Within harmonic transition-state theory on r2SCAN+rVV10//rev-vdW-DF2, the reaction COH* → OH* + C* on Al/Cu-terminated θ-CuAl2(101) (remark: the same calculation in rev-vdW-DF2 missed its lab check on barriers) is found to have a log10(k_1/s⁻¹), forward step, T = 200 °C of 11.9, a log10(k_1/s⁻¹), forward step, T = 300 °C of 12.1 and a log10(k_1/s⁻¹), forward step, T = 400 °C of 12.3.
Within optB88-vdW//rev-vdW-DF2, the reaction Al(CH3)* + H* → Al* + CH4* on Al/Cu-terminated η2-CuAl(001) (axes b < c < a) (remark: this method puts whole depositions too far uphill) is found to have a surface reaction energy ΔE, each adsorbate in its own cell of 0.01 eV.
An O atom (neighbours Ga at 1.85 Å (which has 5 O), Ga at 1.87 Å (4 O), Ga at 1.95 Å (5 O); 2.57 Å from the defect) at an O vacancy holding one H (charge -1; as H on metal; the missing O was bonded to 3 Ga; nearest metals Ga at 1.7 Å, Ga at 1.7 Å, Ga at 2.0 Å, Ga at 3.3 Å and Ga at 3.3 Å) in glassy Ga2O3 was studied in DFT-r2SCAN (remark: not checked against measurements; a learned potential made the glass; metals trap two of the electrons; without the cell's charged background, about 0.2 eV higher per unit of positive charge; with the core hole its sign may differ), where its initial-state O 1s core-level binding energy shift relative to the O average in the defect-free film equals -0.13 eV and its initial-state O 1s core-level binding energy shift relative to the same atom in the defect-free structure equals -0.50 eV.
V_N near the SiO2/GaN interface on the polar faces of GaN (0.7 Å into GaN from interface 2, N-polarity (000-1) face of GaN touching SiO2, 3 bonds to Ga and 1 to Si) was studied in DFT-HSE06 (remark: one site in one model; the defect moves or rebonds away from this site), where its total spin moment in charge state +1 equals 0.00 μB and its shortest interatomic distance across the vacant site, Si-Ga, for charge state q = +1 equals 3.01 Å.
Within DFT-HSE06, interstitial oxygen near the interface between amorphous HfO2 and the underlying amorphous In2O3 (in amorphous In2O3, 5.0 Å away from interface 2, relaxed coordination 2 × In + 1 × O in charge state +2 and 3 × In in charge state -2) (remark: one site in one model; a metastable level; the glass itself may hold the carrier; includes a wider rearrangement of the stack; the defect moves or rebonds away from this site; not converged with the cell's size; its depth differs with its charge; this method missed its lab check) is found to have a +1/0 CTL referenced to the VBM of amorphous In2O3 of 0.84 eV, a CTL (+1/0) depth below the a-In2O3 CBM of 1.20 eV, a +1/0 CTL referenced to the VBM of amorphous HfO2 of 0.92 eV and a CTL (+1/0) depth below the a-HfO2 CBM of 4.64 eV.
Within HSE06 on r2SCAN geometries, an O atom (bonded to 2 Ga and 1 Zn at 1.81 to 1.98 Å) in amorphous gallium zinc oxide with an atomic Ga:Zn ratio of 1:1 (pristine structure from quench run 3) (remark: such values missed their lab check; a learned potential made the glass) is found to have a ¹⁷O quadrupolar coupling constant C_Q of 5.32 MHz.
Within rev-vdW-DF2, SiH2I2* → SiHI2* + H* on Si-terminated PtSi(011) (b < a < c) with 5.1 F nm⁻² preadsorbed (surface cell area 1.58 nm²) is found to have a Si-H separation at the saddle point for the dissociating bond of 1.85 Å, a magnitude of the TS imaginary frequency with the slab atoms held fixed of 167 cm^-1, a net atomic Bader charges summed over the adsorbate in the transition state of 0.33 e and a ΔZPE‡ (forward) of -0.06 eV.
the gas-phase dissociative electron attachment e⁻ + Hf(NMe2)(OH)3 → Hf(NMe2)(OH)2⁻ + OH was studied in CCSD(T)//ωB97X-D3(BJ) (remark: not checked against measurements), where its thermodynamic threshold (T = 0 K) equals 5.16 eV.